DFT results

r2SCAN+rVV10 predicts that amorphous Al<sub>0.54</sub>Mg<sub>0.24</sub>Si<sub>0.17</sub>B<sub>0.05</sub>O<sub>1.47</sub> (remark: a learned potential made the glass) has a harmonic specific heat at 500 K of 1.03 J/g·K and a harmonic specific heat at 600 K of 1.09 J/g·K.